HfTi2Ir3 (P4/mmm) by r2SCAN → plasma frequency 3.99 eV, rms Fermi velocity 3.81 ×10⁵ m/s, resistivity times mean free path 13.0 ×10⁻¹⁶ Ω m², lowest plasma frequency 2.87 eV, highest plasma frequency 4.45 eV, resistivity times mean free path along best axis 10.8 ×10⁻¹⁶ Ω m²